{"compound": "monoclinic ZrO2", "system": "Cu-on-Zr substitution, μ_tot(q = +2) = 3 μB, μ_tot(q = +1) = 2 μB", "method": "DFT-HSE06", "remark": "the same atoms are lower as another defect; the spin is unsure; the host itself traps this carrier about as well", "transition level above valence band (+2/+1) [eV]": 0.30, "transition level below conduction band (+2/+1) [eV]": 4.99}
{"compound": "PH3 adsorbed on GaN(0001), with three Cl for every four top Ga atoms", "system": "coverage 0.95 per nm², intact", "method": "r2SCAN+rVV10", "remark": "the slab has an unscreened polarization field; at best metastable, as a reacted form is lower in r2SCAN+rVV10; a bond of the surface opens", "deformation energy of the surface [eV]": 1.31, "deformation energy of the adsorbate [eV]": 0.24, "interaction energy of the deformed adsorbate and surface [eV]": -2.06, "nonlocal dispersion term of the adsorption energy [eV]": -0.22, "zero-point energy change on adsorption [eV]": 0.17, "highest harmonic wavenumber of the adsorbate [cm-1]": 2540}
{"compound": "3C-SiC", "space_group": "F-43m, cubic", "system": "C–vacancy defect pair (C_Si–V_Si), 3C polytype, charge -1, Cs symmetry, local vibrational mode: the 2nd highest of 3, in a phonon gap", "method": "DFT-r2SCAN", "share of the mode's kinetic energy (on a C 1.69 Å from the defect's C, the higher in share of 2 such)": 0.36, "share of the mode's kinetic energy (on a C 1.69 Å from the defect's C, the lower in share of 2 such)": 0.26, "share of the mode's kinetic energy (on the defect's C)": 0.14}
{"compound": "wurtzite Al0.67Sc0.33N(0001) capacitor with short-circuited Mo(110) electrodes", "system": "8 cation planes thick, ordered alloy with zigzag chains of the rarer cation, bcc Mo strained to fit the film, abrupt single-domain model, with Al in place of all the outermost cations at its top interface, polarized away from the top interface", "method": "PBEsol on r2SCAN+rVV10 geometries", "remark": "the same calculation in HSE06 missed its lab check", "electron barrier (interface that the polarization points away from) [eV]": 0.73, "electron barrier (interface that the polarization points toward) [eV]": 1.19, "hole barrier (interface that the polarization points away from) [eV]": 2.17, "hole barrier (interface that the polarization points toward) [eV]": 1.71}
{"compound": "regular In atom (as a self-trapping site) near the interface of amorphous HfO2 on amorphous In3GaZn2O8", "system": "3.1 Å deep in the a-In3GaZn2O8 layer measured from interface 1, bonded to 5 O", "method": "DFT-r2SCAN", "remark": "one site in one model; shallow levels aren't counted", "stable charge across the gap of amorphous In3GaZn2O8 [e]": 0.00}
{"compound": "diamond cubic Si", "space_group": "Fd-3m, cubic", "system": "Sb–F defect pair (Sb_Si–F_i), μ_tot(q = +2) = 0 μB, μ_tot(q = +1) = 1 μB", "method": "DFT-HSE06", "remark": "one charge is never the lowest (negative U); the pair isn't bound at some charges; such energies were too low in their lab check", "vertical photoionization energy (electron release from charge +1) [eV]": 0.62, "vertical emission energy if radiative (hole capture at charge +1) [eV]": 0.53}
{"compound": "gas-phase reaction Ru(C2H5)Cp(CO)2 + HOSiH2OSiH2OH → Ru(OSiH2OSiH2OH)Cp(CO)2 + C2H6", "system": "second reactant: a molecular model of a pair of neighbouring silanols; surface modeled: silica", "method": "ωB97X-D3(BJ)", "H-O distance (shorter reacting bond in the second reactant) [Å]": 0.96, "H-O Mayer bond order (shorter reacting bond in the second reactant)": 0.94, "H-O distance (longer reacting bond in the second reactant) [Å]": 0.97}
{"compound": "amorphous indium-gallium oxide (1:5 In:Ga)", "system": "Ga atom (bonded to 5 O and 1 H; to 6 O without the defect; 2.13 Å from the defect) at an O vacancy holding one H (charge +1; as H on metal; the missing O was bonded to 3 Ga; nearest metals Ga at 2.0 Å, Ga at 2.1 Å, Ga at 2.2 Å, In at 3.5 Å and In at 3.7 Å)", "method": "DFT-r2SCAN", "remark": "such values missed their lab check; a learned potential made the glass; the sign means little, as η is near 1", "quadrupole coupling C_Q of ⁷¹Ga [MHz]": -12.2, "field-gradient asymmetry η": 0.95}